- LiAl in Pm-3m, (310) surface: r2SCAN+rVV10 vacuum work function 3.55 eV